Computed values

sixfold-coordinated site on ScF3(100), top Sc atom (originally bonded to 6 F) carrying 3 acac (the surface has 3 F fewer), 1.62 nm² surface cell; r²SCAN+rVV10 (remark: a state may be metastable; crowded by its periodic images); Bader charge of the Sc atom: 2.26 e; net Bader charge of all ligands: -2.03 e; Sc atom outward displacement: -0.02 Å; shortest bond length between the Sc atom and the surface: 1.98 Å; number of surface atoms still bonded to the Sc atom: 4